Computed values

hexagonal Cd₃Ca₅Sr (P6₃/mcm, No. 193) | r²SCAN | Ca–Cd nearest-neighbor distance: 3.21 angstrom | Ca–Ca nearest-neighbor distance: 3.57 angstrom | Sr–Sr nearest-neighbor distance: 3.57 angstrom
tetragonal Ir₂YSi₂ (P4/nmm, No. 129), point defect V_Y (q = 0), yttrium-rich environment | r²SCAN | E_f (unrelaxed): 4.71 eV | Δμ_tot: 0.0 μB